Calculated properties

Calculations on the Sc-Ru-Zn compound Sc2RuZn3 in R-3m with r2SCAN+rVV10 yield a total magnetic moment per atom of 0.00 μB per atom. Calculations on the Y-Pd-Au compound Y3Pd2Au3 in P-62m with DFT (r2SCAN) yield a theoretical electronic band gap of 0.00 eV. Calculations on Cd2OSe in I-42d with DFT (r2SCAN) yield a bulk modulus of 75 GPa. With DFT (r2SCAN), we obtain for Nd2GaTe (neodymium gallium telluride) in Cmcm an enthalpy of formation of -1.21 eV/atom. With hybrid DFT (HSE06), we obtain for PaSbO5 in C2/c a theoretical smallest direct gap of 4.68 eV and a bandgap calculated with spin–orbit coupling (SOC) of 4.46 eV. Calculations on Na2Pt3Sb (sodium platinum antimonide) in R-3m with DFT (r2SCAN) yield a ρ_calc of 11.04 g cm⁻³, an energy relative to the most stable decomposition products of -2 meV per atom, a crystal binding energy relative to isolated atoms of 4.14 eV/atom and a N(E_F) of 0.32 per eV per atom. Calculations on Mg3WO6 (magnesium tungsten oxide) in R3 with DFT (r2SCAN) yield a bulk modulus of 157 GPa. With DFT (r2SCAN), we obtain for Ni27ZnSi26 in Pm-3m a theoretical electronic band gap of 0.00 eV. With DFT (r2SCAN), we obtain for MnPdTe4 (manganese palladium telluride) in C2/m (remark: the magnetic order is undecided) a total magnetic moment per atom of 0.00 μB per atom. Calculations on CuLa3SiS7 in P6_3 with DFT (r2SCAN) yield a ρ_calc of 4.49 g cm⁻³, an energy relative to the most stable decomposition products of -54 meV per atom and a crystal binding energy relative to isolated atoms of 5.31 eV/atom. Calculations on Ba3MoO6 (barium molybdenum oxide) in P2_1/c with PET-MAD corrected by r2SCAN, by classical dynamics yield an activation energy for O diffusion with 2% O vacancies from MD with a DFT-corrected potential of 0.59 eV, a log₁₀ of the oxygen self-diffusion coefficient (or its upper limit) from molecular dynamics with a DFT-corrected interatomic potential at 1200 K with 2% of O sites vacant of -6.77 cm²/s and a log O-ion conductivity (or upper bound) at 1200 K with 2% O vacancies of -1.42 log₁₀ of S/cm. Calculations on an isolated Ga impurity in Zr16GaSi7 (zirconium gallium silicide) in I422 with DFT (r2SCAN) yield an enthalpy of solution of the dopant of -1.59 eV, an enthalpy of solution of the dopant at saturation of 0.00 eV, a solute misfit volume ΔV of 2.9 Å³ and a solute-vacancy binding energy of -0.05 eV. Calculations on wurtzstannite CZGS with DFT (r2SCAN) yield a total magnetic moment per atom of 0.00 μB per atom. Calculations on BiIn3S6 (bismuth indium sulfide) in P2_1/m with r2SCAN+rVV10 yield an atomic volume of 22.1 Å3/atom. With r2SCAN+rVV10, we obtain for Sr2Cu2ZrSe5 (strontium copper zirconium selenide) in C2/m a ρ_calc of 5.69 g cm⁻³, an energy relative to the most stable decomposition products of -2 meV per atom and a crystal binding energy relative to isolated atoms of 4.65 eV/atom. Calculations on Sc5Bi4Se in I4/m with r2SCAN+rVV10 yield a ρ_calc of 7.44 g cm⁻³, an energy relative to the most stable decomposition products of 31 meV per atom, a crystal binding energy relative to isolated atoms of 4.43 eV/atom and a N(E_F) of 0.30 per eV per atom.